Computed values

When fcc In is calculated with SevenNet-l3i5 (machine-learned potential), the structural energy difference ΔE relative to the bcc phase is -8.71 meV atom⁻¹.
We ran PBE on fcc Cu (remark: doubtful: it includes the strain energy of another functional's geometry) and found that its structural energy difference ΔE relative to the bcc phase is -38.57 meV atom⁻¹.
When Nb (No. 225) is calculated with PBEsol (remark: doubtful: it includes the strain energy of another functional's geometry), the structural energy difference ΔE relative to the bcc phase is 344.4 meV atom⁻¹.